Computed values

When the etch step (*Si)2(*SiCl)CCl → the surface without it + CCl2(g) (CCl2 leaving, with its neighbour's Cl; C in place of the reacting Si atom) on Si(100)-(2×1), with one Cl on each dimer atom (1.18 nm² cell) is calculated with r²SCAN+rVV10 (remark: the saddle covers only part of the step), the C-Cl distance at the transition state (a bond that the reaction forms) is 1.86 Å, the silicon–chlorine separation in the transition state for the bond that breaks is 2.37 Å, the C-Si distance at the transition state (a bond that the reaction breaks, shortest of 3) is 1.81 Å, the C-Si distance at the transition state (a bond that the reaction breaks, longest of 3) is 4.01 Å and the lower bound on the magnitude of the TS imaginary frequency is 243 cm⁻¹.